DFT results

| crystal | symmetry | case | method | isotropic surface stress f (tensile positive) [N/m] |
|---|---|---|---|---|
| galena (lead(II) sulfide) | - | (100) surface, outermost layer PbS, subsurface PbS | r²SCAN+rVV10 | 0.3 |
| thallium gallium telluride(110) slab | I4/mcm | outermost layer a half-occupied layer of Tl, subsurface Te | r²SCAN+rVV10 | 0.2 |
| InPPt5(101) slab | P4/mmm | outermost layer a half-occupied layer of Pt, subsurface Pt and Pt | r2SCAN meta-GGA | 0.1 |
| Heusler FeGaNi2(111) slab | - | outermost layer a half-occupied layer of Ga, subsurface Ni | r2SCAN meta-GGA | 2.3 |
| Ti5Sn3 | P63/mcm | (10-10) surface, ending in Sn over Ti | r2SCAN meta-GGA | 3.3 |
| NZr6(10-10) slab | P-31m | outermost layer 2 Zr, subsurface Zr2N | r2SCAN meta-GGA | 2.3 |
| GaLaNi(100) slab | P21/c | outermost layer La, subsurface Ga | r2SCAN meta-GGA | 1.6 |
| BaGeRu(001) slab | P4/nmm | outermost layer Ba, subsurface Ge | r²SCAN+rVV10 | 0.6 |
| AgInSeTe(010) slab | Cc | outermost layer Ag, subsurface InTeSe | r²SCAN+rVV10 | 0.5 |
| ScSe2(001) slab | C2/m | outermost layer Se, subsurface ScSe | r2SCAN meta-GGA | 0.3 |
| Sb2SnTe4(10-14) slab | R-3m | outermost layer a half-occupied layer of Sn, subsurface Te | r²SCAN+rVV10 | -0.1 |
| AlNY3(111) slab | Pm-3m | outermost layer a half-occupied layer of N, subsurface Y3Al | r2SCAN meta-GGA | 0.3 |